When HfCl4 adsorbed on a full inhibitor layer of butyl(dimethylamino)dimethylsilane (bound by SiMe2(nBu)(NMe2) → SiC8H20N* + ½ H2; 2.0 per nm²), less one molecule per cell, on bare tungsten(110) (in-plane cell area 1.48 nm²) is calculated with r2SCAN+rVV10 (remark: it binds more strongly between the inhibitors), the d(Hf_mol···H_inh), shortest is 3.26 Å, the Δz of the precursor's Hf from the undisturbed layer's top heavy atom, positive above it is 0.8 Å and the Q_Bader(adsorbate) is -0.05 e.
When tetragonal (P4mm) PbTiO3(001) sandwiched between SrO-terminated SrRuO3(001) electrodes under short-circuit conditions (single-domain TiO2-terminated slab at -2% biaxial misfit strain, 17 cation layers thick, cubic perovskite SrRuO3 constrained to the slab's in-plane lattice, abrupt contacts) is calculated with TASK on r2SCAN+rVV10 geometries (remark: the same calculation in HSE06 missed its lab check; sensitive to spin; carriers spilled into the film in r2SCAN+rVV10, so barriers and fields reflect a pinned band edge, not the interface), the φ_Bn at the interface where P points from the electrode into the film is 2.15 eV, the φ_Bn at the interface where P points from the film into the electrode is -0.49 eV, the hole barrier height for polarization directed away from the interface is 0.34 eV and the p-type SBH (polarization into the interface) is 2.97 eV.
We ran r2SCAN ΔSCF on F on O's site next to Mg on In's site in bixbyite In2O3 in Ia-3 (charge 0, on the In site with 6 O at 2.18 Å, atom: O with 1 Mg at 2.06 Å and 3 In at 2.11 to 2.21 Å, 2.1 Å from the defect) (remark: such values missed their lab check) and found that its O 1s binding energy shift with respect to the pristine bulk is -0.34 eV, its initial-state component of the oxygen 1s XPS chemical shift, referenced to the defect-free host is -0.49 eV and its ΔE_B(O 1s) due to final-state effects (vs. the pristine host) is 0.15 eV.
We ran r2SCAN+rVV10//rev-vdW-DF2 on the reaction Co(acac)3(g) + 1/2 H2(g) + 2 SiH4(g) → CoSi2(s) + 2 CH2CO(g) + 5 C2H4(g) + CO(g) + 3 H2O(g) (acac: acetylacetonate) (remark: this method missed its lab check, putting depositions too far uphill) and found that its electronic energy change of the reaction, ΔE is 5.42 eV, its ΔG at 200 °C with each gas at 1 bar is -0.60 eV, its ΔG at 300 °C with each gas at 1 bar is -1.84 eV and its ΔG at 400 °C with each gas at 1 bar is -3.06 eV.
We ran rev-vdW-DF2//r2SCAN+rVV10 on the reaction [C5H7O2]* + Mo(C6H6)2 → [C5H7O2]Mo(C6H6)* + C6H6 at a full inhibitor layer of acetylacetone (enol) (bound by Hacac + NH2* → C5H7O2* + NH3; 3.4 per nm²) on non-crystalline Si3N4 with 4.3 surface NH2 and 4.3 surface NH per square nanometer (in-plane cell area 1.16 nm²) (remark: not checked against measurements; a structure isn't fully relaxed; from a constrained structure, not a true saddle; its edge-sharing tetrahedra may be unusually reactive; one patch of a glass that a learned potential made; the slab has a lower form; the top may be a constrained point on the way into the layer) and found that its transition-state energy relative to the separated reactants is 1.09 eV.
We ran DFT-r2SCAN on ScGe in Cmcm (r2SCAN structure, axes c < a < b) and found that its ρ₀λ product along a (constant mean free path approximation) is 50.4 ×10⁻¹⁶ Ω m², its b-axis ρ₀λ figure of merit in the constant-mean-free-path approximation is 29.5 ×10⁻¹⁶ Ω m², its ρλ along the c axis at constant λ is 7.39 ×10⁻¹⁶ Ω m² and its ρ_0λ from the directionally averaged conductivity in the constant-mean-free-path approximation is 15.9 ×10⁻¹⁶ Ω m².
When the reaction Ru(tmm)(CO)3 → Ru(tmm)(CO)2* + CO (Ru(tmm)(CO)3 = tricarbonyl(trimethylenemethane)ruthenium) at a full inhibitor layer of aniline (bound by aniline + OH* → C6H6N* + H2O; 2.7 per nm²), less one molecule per cell, on a-TiO2 with an OH site density of 4.1 sites/nm² (in-plane cell area 1.46 nm²) is calculated with r2SCAN+rVV10 (remark: an unconfirmed saddle; one patch of a glass that a learned potential made), the q_Bader of the reacting O atom at the transition state is -1.08 e, the q_Bader of the reacting Ru atom at the transition state is 0.89 e and the q_Bader of the reacting C atom at the transition state is 1.11 e.
When a Zn atom (bonded to 4 O; 2.82 Å from the defect) at interstitial H (charge +1; as a hydroxyl; nearest metals In at 2.6 Å, In at 2.7 Å, Zn at 2.8 Å, Zn at 3.0 Å and In at 3.1 Å) in amorphous InGaZnO4 of low density (5.53 g/cm³) is calculated with HSE06 on r2SCAN geometries (remark: such values missed their lab check; a learned potential made the glass), the ⁶⁷Zn NMR quadrupolar coupling parameter C_Q is 20.2 MHz.
We ran DFT-r2SCAN on B3-type GaN with cation-site occupancies of 4.17% Mg and 4.17% Ti (zero pressure, one Ga44Mg2Ti2N48 SQS) (remark: not checked against measurements) and found that its lattice parameter a is 4.511 Å.
When the reaction Ir(CH2CCH2)* → Ir* + CH2CCH2* on Si-terminated IrSi(011) (axes b < a < c) is calculated with harmonic transition-state theory on rev-vdW-DF2 (remark: this method missed its lab check on barriers; DFT didn't follow the whole path), the log10 k_fwd (s⁻¹) at 200 °C is 1.4, the log10 k_fwd (s⁻¹) at 300 °C is 3.4, the log10 k_fwd (s⁻¹) at 400 °C is 4.8 and the log10(k_rev/s⁻¹) at 300 °C, per site at unit coverages is 8.7.
We ran r2SCAN-D4//ωB97X-D3(BJ) on the gas-phase dissociative electron attachment e⁻ + EtOH → CH2CH2OH + H⁻ (parent molecule: ethanol) (remark: not checked against measurements) and found that its reaction threshold energy from thermochemistry at 0 K is 3.41 eV.
When bare amorphous Al2O3 is calculated with r2SCAN+rVV10 (remark: one small patch, and a learned potential made the glass; a thin slab's edges, which may be those of its other face), the vacuum-aligned VBM energy is -7.20 eV and the conduction band edge energy on the absolute vacuum scale is -2.87 eV.